DFT results

We ran revTPSS on NbMnSi (space group P-62m) and found that its ΔE$_f$ is -0.7 eV/atom.
When MoGaF$_6$ (space group R$\bar{3}$) is calculated with r2SCAN+U, the ΔE$_f$ is -2.9 eV/atom.
We ran r2SCAN on Mo$_2$Zr$_2$C$_3$ (space group R$\bar{3}$m) and found that its ΔE$_f$ is -0.6 eV/atom.
When AlSbSe$_3$ (space group Pmc2$_1$) is calculated with HSE06+D3, the ΔE$_f$ is -0.6 eV/atom.
We ran r2SCAN on chalcopyrite ZnSnP2 (space group I-42d) and found that its ΔE$_f$ is -0.3 eV/atom. In the lab, ZnSnP2 (I-42d) shows a formation enthalpy of -86.6 kJ/mol.
We ran r2SCAN+rVV10 on AsTe5 (space group Cmmm) and found that its ΔE$_f$ is 0.1 eV/atom.
We ran r2SCAN+rVV10 on Ca$_3$BO$_3$As (space group P6$_3$/mmc) and found that its ΔE$_f$ is -2.7 eV/atom.
We ran r2SCAN on Ni$_3$Sr$_4$O$_9$ (space group P321) and found that its ΔE$_f$ is -2.1 eV/atom.
We ran r2SCAN on Al$_5$Ba$_3$ (space group P6$_3$/mmc) and found that its ΔE$_f$ is -0.3 eV/atom.
When Rh$_4$Mn (space group I4/m) is calculated with r2SCAN, the ΔE$_f$ is -0.2 eV/atom.
When HfTa2B4 (space group Immm) is calculated with r2SCAN, the ΔE$_f$ is -0.9 eV/atom.
When LiIn2AsS2 (space group I-4m2) is calculated with r2SCAN+rVV10, the ΔE$_f$ is -0.8 eV/atom.
We ran r2SCAN on rhombohedral BiFeO3 (space group R3c) and found that its ΔE$_f$ is -1.5 eV/atom.
When Sr$_3$BO$_3$P (space group P6$_3$/mmc) is calculated with r2SCAN, the ΔE$_f$ is -2.6 eV/atom.
We ran r2SCAN+U on Fe$_5$Ni$_2$Li$_5$O$_{12}$ (space group P2/m) and found that its ΔE$_f$ is -1.8 eV/atom.
When Ruddlesden-Popper Zr$_2$Ba$_3$S$_7$ (space group I4/mmm) is calculated with r2SCAN, the ΔE$_f$ is -2.2 eV/atom.